Computed values

## VMoF<sub>6</sub> (No. 225)
the filling of voids (a learned potential's choice of filling) results
incorporated K content x (atoms/f.u.): 1